Calculated properties

La$_{2}$NiO$_{6}$Zn (C2/m) was studied in HSE06, where its optical permittivity ε$_{opt}$ equals 6.53, its index of refraction equals 2.56, its refractive index anisotropy (Δn) equals 0.043, its reflectance in the transparent region below the gap equals 0.191 and its α$_{el}$ equals 17.8 Å³ per formula unit.
Within HSE06, zinc tantalate (ZnTa$_{2}$O$_{6}$) (P4$_{2}$/mnm) is found to have an optical permittivity ε$_{opt}$ of 4.69, an index of refraction of 2.16, a refractive index anisotropy (Δn) of 0.077, a reflectance in the transparent region below the gap of 0.135 and an α$_{el}$ of 13.6 Å³ per formula unit.
ZrCuSiAs-type AsLaOZn (P4/nmm) was studied in HSE06, where its optical permittivity ε$_{opt}$ equals 8.36, its index of refraction equals 2.89, its refractive index anisotropy (Δn) equals 0.401, its reflectance in the transparent region below the gap equals 0.236 and its α$_{el}$ equals 12.9 Å³ per formula unit.
Within HSE06, Ca$_{5}$O$_{13}$V$_{3}$ (P6$_{3}$/m) is found to have an optical permittivity ε$_{opt}$ of 3.23, an index of refraction of 1.80, a refractive index anisotropy (Δn) of 0.028, a reflectance in the transparent region below the gap of 0.081 and an α$_{el}$ of 29.5 Å³ per formula unit.
As$_{3}$Mg$_{4}$NaO$_{12}$ (I$\bar{4}$2d) was studied in HSE06, where its optical permittivity ε$_{opt}$ equals 2.84, its index of refraction equals 1.69, its refractive index anisotropy (Δn) equals 0.040, its reflectance in the transparent region below the gap equals 0.065 and its α$_{el}$ equals 20.2 Å³ per formula unit.
Within r2SCAN and r2SCAN+rVV10, MgCdSeS (R3m) is found to have an optical permittivity ε$_{opt}$ of 4.93, an ionic contribution to the dielectric constant of 2.87, an index of refraction of 2.22, a refractive index anisotropy (Δn) of 0.032, a reflectance in the transparent region below the gap of 0.144 and an α$_{el}$ of 13.8 Å³ per formula unit.
sarcopside ferrous phosphate (P2$_{1}$/c) was studied in r2SCAN+U and HSE06, where its optical permittivity ε$_{opt}$ equals 3.01, its ionic contribution to the dielectric constant equals 4.22, its index of refraction equals 1.73, its refractive index anisotropy (Δn) equals 0.068, its reflectance in the transparent region below the gap equals 0.072 and its α$_{el}$ equals 14.5 Å³ per formula unit. Experimentally, it has a refractive index of 1.728 (sarcopside, at 589 nm, middle principal value, natural mineral).
Within HSE06, Ta2O5 (Cm) is found to have an optical permittivity ε$_{opt}$ of 4.48, an index of refraction of 2.12, a refractive index anisotropy (Δn) of 0.178, a reflectance in the transparent region below the gap of 0.128 and an α$_{el}$ of 11.5 Å³ per formula unit. Experimentally, Ta2O5 (phase not stated) has an electronic permittivity of 4.84 (refractive index squared) and a refractive index of 2.24 (single crystal, at 514.5 nm).